Calculated properties

zinc-blende GaP (space group F-43m), Si on Ga's site next to a vacancy of Ga, charge +1, spin 3/2, about Cs symmetry, nucleus: P with 4 Ga at 2.36 to 2.37 Å, 3.79 Å from the atom with the most spin by hybrid DFT (HSE06) (remark: the ground state is unsure; the isotropic part lacks core polarization) -> ³¹P Fermi contact hyperfine constant 13.2 MHz, ³¹P dipolar HFC A_dip (A∥ = A_iso + 2A_dip) 6.36 MHz